* NbPtGe (space group Pnma), (210) surface, outermost layer Ge, subsurface Nb: r2SCAN meta-GGA displacement of surface germanium atoms away from the middle of the slab -0.06 Å
* BaTeO$_4$ (space group P2$_1$/c), (001) surface, outermost layer O, subsurface Ba: r2SCAN meta-GGA displacement of surface oxygen atoms away from the middle of the slab 0.03 Å
* IrP$_3$O$_9$ (space group P$\bar{1}$), (01$\bar{1}$) surface, outermost layer O, subsurface P: r2SCAN meta-GGA displacement of surface oxygen atoms away from the middle of the slab 0.07 Å
* BaMnGe (space group P4/nmm), (001) surface, outermost layer Ba, subsurface Ge: r2SCAN meta-GGA displacement of surface barium atoms away from the middle of the slab 0.04 Å
* double perovskite Ba$_2$NiMoO$_6$, (110) surface, outermost layer 2 O, subsurface Ba$_2$NiMoO$_2$: r²SCAN+U displacement of surface oxygen atoms away from the middle of the slab -0.08 Å
* SmCuO$_2$ (space group R$\bar{3}$m), (01$\bar{1}$5) surface, outermost layer a half layer of SmO$_2$, subsurface Cu: r2SCAN meta-GGA displacement of surface samarium atoms away from the middle of the slab -0.34 Å
* WGe$_2$ (space group I4/mmm), (001) surface, outermost layer Ge, subsurface W: r2SCAN meta-GGA displacement of surface germanium atoms away from the middle of the slab 0.04 Å
* In$_2$Sn$_3$S$_7$ (space group P2$_1$/m), (100) surface, outermost layer S, subsurface SnS: r2SCAN meta-GGA displacement of surface sulfur atoms away from the middle of the slab 0.29 Å
* tetragonal Heusler Rh$_2$FeSb, (112) surface, outermost layer Rh$_2$FeSb, subsurface Rh$_2$FeSb: r2SCAN meta-GGA displacement of surface iron atoms away from the middle of the slab -0.03 Å, displacement of surface rhodium atoms away from the middle of the slab -0.18 Å, displacement of surface antimony atoms away from the middle of the slab 0.26 Å
* MnFeGe (space group P$\bar{3}$m1), (10$\bar{1}$0) surface, outermost layer FeGe, subsurface 2 Mn: r2SCAN meta-GGA displacement of surface iron atoms away from the middle of the slab -0.01 Å, displacement of surface germanium atoms away from the middle of the slab 0.06 Å
* Ho$_2$Cu(SO$_4$)$_2$(TeO$_3$)$_2$ (space group P$\bar{1}$), (001) surface, outermost layer Ho, subsurface O: r2SCAN meta-GGA displacement of surface holmium atoms away from the middle of the slab -0.49 Å
* Nb$_2$VC$_2$ (space group C2/m), (001) surface, outermost layer V, subsurface NbC: r2SCAN meta-GGA displacement of surface vanadium atoms away from the middle of the slab -0.15 Å
* Sc$_2$CrIrO$_8$ (space group Cmmm), (001) surface, outermost layer a half layer of CrO$_2$, subsurface ScO$_2$: r2SCAN meta-GGA displacement of surface chromium atoms away from the middle of the slab -0.41 Å, displacement of surface oxygen atoms away from the middle of the slab 0.22 Å
* BaMo(PO4)2 (space group P-1), (110) surface, ending in O over O: r²SCAN+U displacement of surface oxygen atoms away from the middle of the slab -0.76 Å
* MgZrPt$_2$ (space group Fm$\bar{3}$m), (100) surface, outermost layer a half layer of Pt, subsurface MgZr: r2SCAN meta-GGA displacement of surface platinum atoms away from the middle of the slab -0.22 Å
* LaGaOSe$_2$ (space group Pca2$_1$), (110) surface, outermost layer LaSe, subsurface Ga: r2SCAN meta-GGA displacement of surface selenium atoms away from the middle of the slab 0.46 Å, displacement of surface lanthanum atoms away from the middle of the slab -0.53 Å